First-principles data

Task: estimate the optB88-vdW result for Zn2ZrTi3O10 (space group Cm).
Answer: calculated band-gap energy 2.62 eV

Q: What does HSE give for the (001) surface of Tl2ZnF4 (space group I4/mmm) (20.7 Å film)?
A: The calculated band-gap energy is 5.00 eV.

Task: estimate the r²SCAN result for the (100) surface of AsCuGa₂Te₂ (space group I4̄m2) (6.2-Å-thick slab).
Answer: calculated band-gap energy 0.00 eV

Task: estimate the HSE result for the (010) surface of MgSSe₃Zn₃ (space group Cm) (6.0-Å-thick slab).
Answer: calculated band-gap energy 3.44 eV